Calculated properties

[transition-state theory on ωB97M-V//r²SCAN+rVV10] amorphous SiO2 with a methylated surface, used as a model of SiOCH, having 2.8 Si-CH3 and 1.4 OH per square nanometer, H2O adsorbed on a full inhibitor layer of butylphosphonic acid (bound by BuPO3H2 + OH* → PC4H10O3* + H2O; 0.7 per nm²), surface cell area 1.45 nm², p = 10 Pa (remark: r2SCAN+rVV10 missed its lab check on layers' densities and losses; one patch of a glass that a learned potential made; the slab may have a lower form): lg θeq for molecular adsorption at 250 °C, with no reactions considered = -7.7
[transition-state theory on optB88-vdW//r²SCAN+rVV10] pristine TiN(100), bis(cyclopentadienyl)ruthenium adsorbed on a full inhibitor layer of pyridine (bound by pyridine → C5H4N* + ½ H2; 4.5 per nm²), less one molecule per cell,, surface cell area 1.78 nm², p = 10 Pa (remark: not checked against measurements; with estimated vibrations): lg θeq for molecular adsorption at 250 °C, with no reactions considered = -6.3
[transition-state theory on optB88-vdW//r²SCAN+rVV10] pristine RuO2(110), H2 adsorbed, surface cell area 1.18 nm², p = 10 Pa (remark: not checked against measurements; its electronic state is in doubt; r2SCAN+rVV10's magnetism here may be an artefact): lg θeq for molecular adsorption at 250 °C, with no reactions considered = -6.3
[transition-state theory on HSE06-D3(BJ)//r²SCAN+rVV10] amorphous Al2O3 surface bearing 7.2 OH groups per nm², MoO2Cl2 adsorbed on a full inhibitor layer of pyrrole (bound by pyrrole + OH* → C4H4N* + H2O; 2.7 per nm²), surface cell area 1.11 nm², p = 10 Pa (remark: not checked against measurements; one patch of a glass that a learned potential made; the slab has a lower form; with estimated vibrations): lg θeq for molecular adsorption at 400 °C, with no reactions considered = -5.7
[transition-state theory on r²SCAN+rVV10] W (110), bare, (cyclopentadienyl)tris(dimethylamido)hafnium adsorbed on a full inhibitor layer of benzaldehyde (bound by benzaldehyde → C7H5O* + ½ H2; 2.0 per nm²), less one molecule per cell,, surface cell area 1.48 nm², p = 10 Pa (remark: not checked against measurements; with estimated vibrations): lg θeq for molecular adsorption at 250 °C, with no reactions considered = 0.0
[transition-state theory on optB88-vdW//r²SCAN+rVV10] Mo (110), bare, MoCl5 adsorbed on a full inhibitor layer of 1,3-dimethylimidazol-2-ylidene (bound by IMe → C5H7N2* + ½ H2; 2.6 per nm²), less one molecule per cell,, surface cell area 1.54 nm², p = 10 Pa (remark: not checked against measurements; with estimated vibrations): lg θeq for molecular adsorption at 400 °C, with no reactions considered = 0.0
[transition-state theory on optB88-vdW//r²SCAN+rVV10] β-Si3N4(0001) surface terminated with 6.0 OH nm⁻² and 6.0 NH nm⁻², bis(dimethylamino)dimethylsilane adsorbed, surface cell area 1.50 nm², p = 10 Pa (remark: not checked against measurements; the slab has a lower form): lg θeq for molecular adsorption at 250 °C, with no reactions considered = -3.7
[transition-state theory on r²SCAN+rVV10] amorphous Ta2O5 surface bearing 4.7 OH groups per nm², H2O adsorbed on a full inhibitor layer of aniline (bound by aniline + OH* → C6H6N* + H2O; 3.9 per nm²), surface cell area 1.27 nm², p = 10 Pa (remark: this method missed its lab check on layers' densities and losses; one patch of a glass that a learned potential made; the slab has a lower form): lg θeq for molecular adsorption at 250 °C, with no reactions considered = -3.6
[transition-state theory on r²SCAN+rVV10] amorphous TiO2 surface bearing 4.1 OH groups per nm², tetrakis(dimethylamido)hafnium adsorbed on a full inhibitor layer of acetylacetone (enol) (bound by Hacac + OH* → C5H7O2* + H2O; 2.0 per nm²), less one molecule per cell,, surface cell area 1.46 nm², p = 10 Pa (remark: not checked against measurements; one patch of a glass that a learned potential made; with estimated vibrations): lg θeq for molecular adsorption at 250 °C, with no reactions considered = -3.5
[transition-state theory on rev-vdW-DF2//r²SCAN+rVV10] bare Ru(0001), dicarbonyl(cyclopentadienyl)(ethyl)ruthenium adsorbed on a full inhibitor layer of (dimethylamino)trimethylsilane (bound by SiMe3(NMe2) → SiC5H14N* + ½ H2; 1.9 per nm²), 1.57 nm² cell, gas at 10 Pa (remark: not checked against measurements; with estimated vibrations): lg θeq for molecular adsorption at 250 °C, with no reactions considered = -10.4
[transition-state theory on ωB97M-V//r²SCAN+rVV10] amorphous HfO2 surface bearing 6.7 OH groups per nm², bis(cyclopentadienyl)dimethylhafnium adsorbed, surface cell area 1.19 nm², p = 10 Pa (remark: not checked against measurements; one patch of a glass that a learned potential made): lg θeq for molecular adsorption at 250 °C, with no reactions considered = -2.1
[transition-state theory on r²SCAN+rVV10] Si(100) (2×1) reconstructed surface with every dimer atom capped by one H, bis(ethylcyclopentadienyl)ruthenium adsorbed on a full inhibitor layer of butylphosphonic acid (bound by BuPO3H2 + H* → PC4H10O3* + H2; 5.1 per nm²), less one molecule per cell,, surface cell area 1.18 nm², p = 10 Pa (remark: not checked against measurements; with estimated vibrations): lg θeq for molecular adsorption at 250 °C, with no reactions considered = -7.8